DFT results

Ta3Rh (P4/mmm, No. 123) by r2SCAN -> optical dielectric constant (real part, 633 nm) -7.0, imaginary dielectric function ε2(633 nm) 25